First-principles data

As vacancy plus H close to the interface between Al2O3 and the cation-terminated (001) face of In0.5Ga0.5As, In0.5Ga0.5As side, 4.9 Å from interface 1, i.e. the upper (001) face of In0.5Ga0.5As with cation termination meeting Al2O3 by TASK (remark: one site in one model; one charge is only metastable; the same calculation in HSE06 missed its lab check) → (+2/0) charge transition level above the VBM of In0.5Ga0.5As -0.01 eV, (+1/0) charge transition level above the VBM of In0.5Ga0.5As -0.27 eV